{"formula": "Ba2MgSi2O7", "sg": "P-421m", "xc": "DFT-r2SCAN", "mh* (harmonic average over directions) [m_0]": 5.461}